First-principles data

Formula & Symmetry & System & Theory & Remark & Substitution energy E$_{sub}$ [eV] \\
\hline
triclinic K$_2$B$_2$S$_7$ & P$\bar{1}$ & point defect $\mathrm{Ba_{K}}$, 1 in 8 & DFT (r2SCAN) & - & -1.04 \\
monoclinic Ag$_4$Al & C2/m & point defect $\mathrm{Au_{Ag}}$, 1 in 24 & mBEEF & doubtful: it includes the strain energy of another functional's geometry & -0.43 \\
tetragonal ScHf$_2$Al$_9$ & P4/mmm & point defect $\mathrm{Ga_{Al}}$ (site 4 of 4), 1 in 36 & DFT (r2SCAN) & - & -0.01 \\
Hf3Zr3In & P63/m & Ti substituting for Zr, 1 in 12 & hybrid DFT (HSE06) & - & 0.31 \\